DFT results

* H-terminated Si(111) (one H per surface Si atom), etch step (*Si)SiBr3 + HCl(g) → *SiH + SiBr3Cl(g) (HCl breaking the last Si-Si back bond), cell area 1.15 nm²: HSE06-D3(BJ)//r2SCAN+rVV10 (remark: its k-points omit Γ, so the gap may be too wide) lowest unoccupied level of the slab (after the step, with any gaseous product gone, relative to vacuum) -3.42 eV
* H-terminated Ge(110) (one H per surface Ge atom), etch step (*Ge)(*GeH)2GeH + H2O(g) + H2O(g) → (*Ge)(*GeH)2Ge(OH) + H2(g) + H2O(g) (H2O replacing H, with a second H2O as the proton's relay), cell area 1.36 nm²: r2SCAN+rVV10 (remark: its k-points omit Γ, so the gap may be too wide) lowest unoccupied level of the slab (after the step, with any gaseous product gone, relative to vacuum) -3.00 eV
* β-Si3N4(0001) with 6.0 Cl and 6.0 NH per nm², etch step (*N)2(*NH)SiCl + H2O(g) → (*N)2(*NH)Si(OH) + HCl(g) (H2O replacing Cl), 1.50 nm² cell: HSE06-D3(BJ)//r2SCAN+rVV10 (remark: one edge is a state of the slab's back) lowest unoccupied level of the slab (after the step, with any gaseous product gone, relative to vacuum) -2.02 eV
* single-silanol-terminated (101) surface of α-cristobalite SiO₂ with a hydroxyl density of 4.9 nm⁻², etch step (*O)3SiH + HCl(g) → (*O)3SiCl + H2(g) (HCl replacing H), cell area 1.63 nm²: HSE06-D3(BJ)//r2SCAN+rVV10 lowest unoccupied level of the slab (after the step, with any gaseous product gone, relative to vacuum) -1.42 eV